formula & space group & theory & Pugh ratio (K/G) & speed of sound (longitudinal) [km s⁻¹] & vt [km s⁻¹] & mean sound speed [km s⁻¹] & Debye temperature θD [K] & minimal lattice thermal conductivity (k_min) [W/mK] \\
\hline
Cs₂Hg₃I₈·H₂O & Cm & r2SCAN+rVV10 & 2.20 & 1.92 & 1.02 & 1.14 & 103 & 0.20 \\